Within DFT (PBEsol), ordered Cd0.25Zn0.75Te (space group R3m) (+3% [11-20] uniaxial strain) (remark: doubtful) is found to have a ⟨ε∞⟩ of 9.221 and a mean long-wavelength refractive index of 3.037.
BaSrAuP (space group F-43m) was studied in DFT (PBEsol) (remark: doubtful), where its ⟨ε∞⟩ equals 20.44 and its mean long-wavelength refractive index equals 4.521.